{"formula": "ScZr₃In₃", "case": "slab model of the (0001) surface, about 12 Å thick, orientation given in the ordered crystal's axes, with aluminum in place of the outermost indium", "xc": "DFT (PBEsol)", "mean nearest-neighbour (NN) spacing [Å]": 2.942, "distance between the outermost atomic planes [Å]": 9.704, "distance from a substituted site to the nearest host atom in the film [Å]": 2.884}
{"formula": "ZrNi5Zn7", "sg": "C2", "case": "neutral Zn vacancy (next to 4 Ni, 9 Zn and 1 Zr), 26-atom cell", "xc": "DFT (PBEsol)", "average DOS within approximately ±0.4 eV of the Fermi level [states/eV per atom]": 0.574}
{"formula": "Fe₈Ga", "sg": "I4/mmm", "case": "(110) surface, 11.9 Å thin film", "xc": "r2SCAN meta-GGA", "magnetic moment [μB per atom]": 2.38}
{"formula": "IrTe6I3", "sg": "R-3c", "case": "Br substituting for I, 1 in 12", "xc": "rev-vdW-DF2", "calculated largest gap near EF [eV]": 0.793, "calculated energy separation between the highest filled and lowest empty states [eV]": 0.793}